Calculated properties

Within PBEsol, the (100) facet of TeSe<sub>5</sub> (C2, #5) (15.8 Å thick layer) is found to have a surface formation energy of 0.37 J/m^2.
Within HSE06, the (11-20) surface of CsBiSTe (R3m) (10.9 Å film) is found to have a surface formation energy of 0.22 J/m^2.
Within LDA, the (100) facet of CaMgIn (P4/nmm, #129) (13.3 Å thick layer) (remark: doubtful: it includes the strain energy of another functional's geometry) is found to have a surface formation energy of 0.82 J/m^2.
The (010) facet of LuBiO<sub>4</sub> (C2/c, #15) (10.9 Å thick layer) was studied in PBEsol, where its surface formation energy equals 1.42 J/m^2.
The (010) facet of Ag<sub>2</sub>GeS<sub>3</sub> (Cc, #9) (12.1 Å thick layer) was studied in r²SCAN+D3(BJ)-ATM, where its surface formation energy equals 0.48 J/m^2.
Within r²SCAN, the (110) surface of Co2P2O7 (C2/m) (15.0 Å film) (remark: doubtful: the cell isn't fully relaxed) is found to have a surface formation energy of 0.47 J/m^2.
The (100) surface of RuN2 (Pnnm) (10.2 Å film) was studied in HSEsol+SOC (remark: doubtful: it includes the strain energy of another functional's geometry), where its surface formation energy equals 2.85 J/m^2.
Within LDA, the (100) facet of BaMnFeP<sub>2</sub> (I-4m2, #119) (7.6 Å thick layer) (remark: doubtful: it includes the strain energy of another functional's geometry) is found to have a surface formation energy of 1.34 J/m^2.
Within HISS, the (010) surface of MgZn2O3 (Cc) (9.6 Å film) (remark: doubtful: it includes the strain energy of another functional's geometry) is found to have a surface formation energy of 1.28 J/m^2.
The (100) facet of VSiSb (P4/nmm, #129) (3.5 Å thick layer) was studied in r²SCAN+rVV10, where its surface formation energy equals 1.49 J/m^2.
Within r²SCAN+D3(BJ), the (11-20) facet of InAl<sub>2</sub>B<sub>2</sub>As<sub>5</sub> (R3m, #160) (3.8 Å thick layer) is found to have a surface formation energy of 0.52 J/m^2.
Within PBEsol, the (10-10) surface of Sr5Mg (R32) (6.0 Å film) is found to have a surface formation energy of 0.38 J/m^2.